Crystal  Symmetry  Functional  Wavelength (dip in reflectance) [nm]  Reflectance (dip in reflectance) [%]
BaCu3In3  Pmmn  r²SCAN  550  53
Co3AuSi6  R-3m  r²SCAN  420  37
TiSnNbO₆  P3̄1c, No. 163  r2SCAN+U  520  9
Eu₂ZnP₂  Cmc2₁, No. 36  r²SCAN  720  25